Computed values

the gas-phase dissociative electron attachment e⁻ + iPrOH → iPr⁻ + OH (parent molecule: isopropanol) was studied in PBE0-D3(BJ)//ωB97X-D3(BJ) (remark: not checked against measurements), where its thermochemical reaction threshold ΔE(0 K) equals 4.25 eV.
An In atom (bonded to 6 O; to 5 O without the defect; 2.89 Å from the defect) at interstitial H (charge -1; as H on metal; nearest metals In at 1.9 Å, In at 1.9 Å, In at 2.9 Å, Zn at 3.3 Å and Ga at 3.4 Å) in amorphous phase of In-Ga-Zn-O with 2:1:1 cation stoichiometry was studied in r²SCAN (remark: such values missed their lab check, which had only other elements; a learned potential made the glass; usually not the lowest form at this charge), where its C_Q (e²qQ/h) of ¹¹⁵In equals 266 MHz and its asymmetry ηQ of the quadrupole coupling tensor equals 0.76.
Within LAK on r2SCAN geometries, an H atom (neighbours Ga at 1.64 Å (which has 3 O), Ga at 1.80 Å (3 O); nearest O at 2.67 and 2.82 Å) at an O vacancy holding one H (charge +1; as H on metal; the missing O was bonded to 2 Ga and 1 Zn; nearest metals Ga at 1.8 Å, Ga at 1.9 Å, Zn at 2.6 Å, Zn at 3.0 Å and Zn at 3.2 Å) in InGaZnO4 (amorphous, low density, 5.24 g/cm³) (remark: such values missed their lab check, which had only other elements; a learned potential made the glass) is found to have a ²H C_Q of 0.066 MHz and an asymmetry ηQ of the quadrupole coupling tensor of 0.40.
Within r²SCAN, In-doped wurtzite AlN with In on 16.7% of cation sites ((0001) film with εxx = εyy = -1% in the film plane, one Al40In8N48 SQS supercell, all dipoles reversed together via the layered hexagonal structure) (remark: not checked against measurements) is found to have an energy barrier to polarisation reversal, ΔEb of 582.8 meV per formula unit, an energy offset of the reversed-polarization state from the starting state, without dopant migration of 0.4 meV per formula unit and a spontaneous polarization Ps (half the switched charge along c) of 134.6 μC/cm².
Within r2SCAN-D4//PBE0-D3(BJ), gaseous NbBr is found to have an energy of the broken-symmetry triplet relative to the quintet of 60.2 kJ/mol.
anatase TiO2 with 1 La for Ti and 1 Ta for Ti in 8 formula units (lowest arrangement found, stress-free, space group P1, the ideal anatase cell's axes a ≤ b) was studied in PBEsol (remark: the same calculation in PBEsol on the r2SCAN+rVV10 structure missed its lab check), where its clamped-ion permittivity ε∞,a equals 6.03, its ε∞ along b equals 5.87 and its optical dielectric constant along the c axis equals 5.46.
Within r²SCAN, a Zn atom (bonded to 4 O; to 5 O without the defect; 3.48 Å from the defect) at an O vacancy (charge +2; the missing O was bonded to 2 In and 2 Zn; nearest metals In at 1.6 Å, Zn at 2.8 Å, In at 2.8 Å, Zn at 3.2 Å and Zn at 3.2 Å) in amorphous indium-zinc oxide (1:3 In:Zn) (remark: not checked against measurements; a learned potential made the glass; includes a lasting rearrangement of the glass; without the cell's charged background, about 0.2 eV higher per unit of positive charge; with the core hole its sign may differ) is found to have an initial-state chemical shift of the Zn 1s binding energy from its mean in the defect-free film of 0.14 eV and a Zn 1s binding energy shift without final-state effects, relative to the same atom in the absence of the defect of 0.52 eV.
molecular O2 trapped interstitially in an amorphous In/Ga/Zn oxide, In:Ga:Zn = 4:2:3 (at a site beside a void where it rests at charge 0 as a triplet O2 molecule, with O bonded to Zn at 2.35 Å, and O bonded to Zn at 2.41 Å, Fermi level at the conduction band minimum, against O2 gas) was studied in HISS (remark: a learned potential made the glass; not checked against measurements, and a related check on crystals missed; without dispersion; one site in one model), where its defect formation energy E^f[X^q] for q = 0 equals 1.42 eV, its defect formation energy E^f[X^q] for q = -1 equals 0.49 eV and its defect formation energy E^f[X^q] for q = -2 equals 0.36 eV.
Within r2SCAN+rVV10, polar orthorhombic (Pca21) Hf0.5Zr0.5O2 with Fe on 18.8% of the cation sites and compensating vacancies on 4.69% of the O sites (stress-free, one quasi-random Hf13Zr13Fe6O61 cell, uniform polarization reversal through the tetragonal structure) (remark: an electronic state is unsure; the tetragonal structure is no minimum here, so the path may pass by others) is found to have a volume per cation at the transition state of 33.03 Å3 and a calculated energy gap (at the transition state) of 1.6 eV.
gaseous BCl(OH) (name: chloro(hydroxo)boron) was studied in binary-encounter-Bethe (BEB) theory on Hartree-Fock orbitals with an ωB97M-V threshold (remark: not checked against measurements), where its maximum total electron ionization cross section σ_max equals 6.55 Å² and its electron energy E_max at peak ionization cross section equals 76 eV.
the bond scission of adsorbed ZnCl2 that gives ZnCl* and Cl* on nickel (111) was studied in RPBE//rev-vdW-DF2 (remark: this method puts whole depositions too far uphill), where its surface reaction energy ΔE, each adsorbate in its own cell equals -0.67 eV.
Within rev-vdW-DF2, the elementary step CH* -> C* + H* on the W(110) surface (remark: not checked against measurements) is found to have a surface reaction energy ΔE, each adsorbate in its own cell of 0.11 eV.
An In atom (bonded to 5 O at 2.05 to 2.25 Å) in amorphous indium-zinc oxide (1:1 In:Zn) (quenched sample no. 4, free of defects) was studied in HSE06 on r2SCAN geometries (remark: such values missed their lab check, which had only other elements; a learned potential made the glass), where its C_Q (e²qQ/h) of ¹¹⁵In equals 147 MHz.
interstitial H near the interface of SiO2 on Si(001) under 1.5% biaxial tension (amorphous SiO2 layer, 5.5 Å away from interface 1, bonded to 1 oxygen when the charge is +1 and to 1 silicon when it is -1) was studied in HISS (remark: one site in one model; the same calculation in HSE06 missed its lab check), where its ε(+1/-1) − E_VBM, Si equals 0.96 eV.
tetragonal (P42/nmc) HfO2 with Y on 6.25% of the cation sites and Ta on 6.25% of the cation sites (stress-free, one quasi-random Hf28Y2Ta2O64 cell) was studied in LDA (remark: not checked against measurements; the atoms moved further after the cell was relaxed, which leaves some stress), where its ε∞ (mean) equals 5.23.
Within LAK on r2SCAN geometries, an O atom (bonded to 1 In, 1 Ga and 2 Zn; 3.64 Å from the defect) at interstitial H (charge -1; as H on metal; nearest metals Ga at 1.7 Å, Ga at 1.8 Å, In at 2.7 Å, Zn at 3.0 Å and Ga at 3.3 Å) in amorphous phase of In-Ga-Zn-O with 2:1:2 cation stoichiometry (remark: such values missed their lab check; a learned potential made the glass; usually not the lowest form at this charge) is found to have a nuclear quadrupole coupling constant C_Q of ¹⁷O of 2.32 MHz.